When substitutional Al on the Ta site in rock-salt TaC is calculated with DFT-r2SCAN (remark: not checked against measurements), the relaxation volume is -2.7 Å³, the slope of the formation energy with tensile biaxial strain in the (001) plane is 92 meV/% and the slope of the formation energy with tensile strain under uniaxial stress along [100] is 39 meV/%. When the fcc Cu(111) / L12 Zr3Al(111) junction (sequence from the lowest layer up, 19:3 near-coincidence of surface cells, strains within 1.4%, 7° rotation between one crystal's close-packed rows and the next's) is calculated with DFT-r2SCAN (remark: this method missed its lab check; an idealized interface), the work of adhesion (between the lower Cu and the upper Zr3Al) is 3.10 J/m². When a near-interface Si dangling bond with three C neighbours in SiO2 on the polar 4H-SiC surfaces (0.8 Å into the 4H-SiC from interface 1, the Si face, (0001), of 4H-SiC against SiO2, total charge 0, reaction: Si-H + H2O → Si-OH + H2) is calculated with HISS (remark: one path at one site in one model; not checked against measurements), the energy of the initial state relative to the neutral passivated site alone and H2O in the gas is -0.26 eV, the energy of the transition state relative to the neutral passivated site alone and H2O in the gas is 1.92 eV and the energy of the final state relative to the neutral passivated site alone and H2O in the gas is -0.28 eV. When Ti at an interstitial site in 4H-SiC (P6_3mc, hexagonal) (total magnetization (μB): 3 for q = +1, 2 for q = 0) is calculated with DFT-HSE06 (remark: the spin is unsure; such values missed their lab check), the relaxation energy (charge +1, from the geometry of charge 0) is 0.28 eV, the Huang Rhys factor (charge +1, from the geometry of charge 0) is 4.4, the effective phonon energy (charge +1, along the +1/0 configuration coordinate) is 54 meV, the relaxation energy (charge 0, from the geometry of charge +1) is 0.25 eV, the Huang Rhys factor (charge 0, from the geometry of charge +1) is 3.9 and the effective phonon energy (charge 0, along the +1/0 configuration coordinate) is 51 meV. We ran ωB97M-V//ωB97X-D3(BJ) on gaseous AsMe2(NCO) (name: (isocyanato)dimethylarsine) and found that its As 4p share of the extra electron's orbital in the fragmented anion is 78 %, its N 2p share of the extra electron's orbital in the fragmented anion is 8 %, its H 1s share of the extra electron's orbital in the fragmented anion is 5 %, its O 2p share of the extra electron's orbital in the fragmented anion is 4 % and its root-mean-square radius of the extra electron's orbital in the fragmented anion is 2.0 Å. When substitutional F on the N site in hexagonal InN (N_defect = 1e20 cm^-3, charge state +2, free-carrier scattering omitted) is calculated with r²SCAN + T-matrix and Boltzmann transport (remark: this method missed its lab check on dopants that give free carriers; the defect's scattering is probably a little low), the lattice thermal conductivity at 300 K (perpendicular to c) is 54.4 W/(m K) and the lattice thermal conductivity at 300 K (along c) is 55.6 W/(m K). We ran r²SCAN+rVV10 on the fluorinated (0001) face of wurtzite-phase ZnO carrying 5.6 bridging fluorine atoms per square nanometer, after adsorbing 5.5 molecules of HF per square nanometer (1.08 nm² surface cell) (remark: a rebuilt layer, which a real surface needn't reach; from a provisional projection; the polar slab has an unscreened field) and found that its mean ICOHP of the intact back bonds to Zn before the modification (lifted surface O bonded to 1 H of the added atoms) is -1.94 eV and its mean ICOHP of the intact back bonds to Zn after the modification (lifted surface O bonded to 1 H of the added atoms) is -1.67 eV. We ran B2GP-PLYP-D3(BJ)//ωB97X-D3(BJ) on the gas-phase dissociation guan → (CH3)2CHNC(N(CH3)2)NC(CH3)2 + H (parent molecule: the neutral radical of the N,N'-diisopropyl-2-dimethylamidoguanidinato ligand) (remark: not checked against measurements) and found that its bond dissociation energy at 0 K is 0.93 eV. When the aqueous cleavage of the In-O bond of In(OH)2(H2O)-OZn(OH)(H2O)2 (a cluster model of an oxide of In, Ga, Zn or Sn, such as IGZO or ITO) by HF with H3O⁺ (3 further explicit waters, etchant at 1 mol/L, its parts already together, a path on which the metal first binds the new group) is calculated with ωB97M-V/SMD//B3LYP-D4 (remark: this method missed its lab check; the change with temperature is unreliable; the metal has fewer neighbors than in many solids, so may react far more easily than its film; the metal may hold too few waters; ωB97M-V's barriers on metals are below measured ones; forms with a further bridge, which can be much lower, were left out), the Gibbs energy barrier at 80 °C (largest rise from the reactants or any minimum reached first) is 45.6 kJ/mol and the log10 of the Eyring rate per bond in s⁻¹ (80 °C, 1 mol/L of preassociated etchant) is 6.1. We ran LC-ωPBE-D3(BJ)/SMD//B3LYP-D4 on Si–N bond cleavage by H2O in the hydrogen-rich nitride or polysilazane cluster model SiH(NH2)2-NHSiH3 in aqueous solution (pure water, 3 explicit water molecules added, via the associative pathway) (remark: this method missed its lab check) and found that its Gibbs energy of the reactant complex relative to the separated reactants (25 °C) is 11.8 kJ/mol, its Gibbs energy of the first transition state relative to the separated reactants (Si-O forms, 25 °C) is 70.8 kJ/mol, its Gibbs energy of the first intermediate relative to the separated reactants (adduct, 25 °C) is -17.2 kJ/mol, its Gibbs energy of the second transition state relative to the separated reactants (H transfer, 25 °C) is 15.8 kJ/mol, its Gibbs energy of the second intermediate relative to the separated reactants (adduct, 25 °C) is 17.1 kJ/mol and its Gibbs energy of the third intermediate relative to the separated reactants (adduct, 25 °C) is 3.0 kJ/mol. We ran r²SCAN+rVV10//rev-vdW-DF2 on the reaction Mo(NH2)Br* + H* → Mo(NH2)* + HBr* on Mo/N-terminated β-Mo2N(001) (remark: the same calculation in rev-vdW-DF2 missed its lab check; the program warned about an electronic state; the saddle is only one stage's, and another may be higher; DFT didn't follow the whole path) and found that its activation barrier from the separately adsorbed reactants is 2.91 eV. We ran r²SCAN+rVV10//rev-vdW-DF2 on surface-bound Al(CH3CH(CH2)CH3)2(acac) on NiAl(110) terminated by both aluminum and nickel atoms (acac: acetylacetonate) (remark: the same calculation in rev-vdW-DF2 missed its lab check on binding energies) and found that its harmonic free energy of adsorption at 10 Pa (200 °C) is 0.22 eV, its harmonic free energy of adsorption at 10 Pa (300 °C) is 0.57 eV and its harmonic free energy of adsorption at 10 Pa (400 °C) is 0.93 eV. When Ti at an interstitial site in hexagonal GaN (total magnetization (μB): 1 for q = +3, 2 for q = +2) is calculated with DD-r²SCAN, the mass-weighted displacement ΔQ between the charge states (+3/+2) is 7.29 amu^½ Å and the largest displacement of an atom between the charge states (+3/+2) is 0.73 Å. When ZnO (wurtzite), Na content 4.17% and In content 4.17% of cation sites (zero stress, one Zn44Na2In2O48 special quasirandom structure (SQS)) is calculated with DFT-HSE06 (remark: not checked against measurements), the static permittivity perpendicular to c (at fixed strain) is 8.15 and the static permittivity along c (at fixed strain) is 9.27. We ran PBEsol on r²SCAN geometries on vacancy-mediated Hf diffusion in orthorhombic Si2 Ti1 (Fddd, orthorhombic) (substitutional on the Ti site, paired with V_Ti, lattice parameters a < b < c) (remark: not checked against measurements; an upper bound; activation energies built on it missed their lab check) and found that its migration barrier (along [011]) is 4.00 eV, its upper bound on the migration barrier (in all three dimensions) is 4.61 eV and its top of the highest hop in which the guest moves (above the lowest guest-vacancy pair) is 3.84 eV. We ran rev-vdW-DF2 on H_ad–Ta_W complex, free-standing 2H-phase WSe2 single layer (remark: the same atoms are lower as another defect; a lower bound, as the guest's own compounds aren't counted; not checked against measurements) and found that its formation energy when neutral (W-rich, with Ta from bcc Ta and H from H2 gas) is 0.01 eV and its formation energy when neutral (Se-rich, with Ta from bcc Ta and H from H2 gas) is -1.47 eV.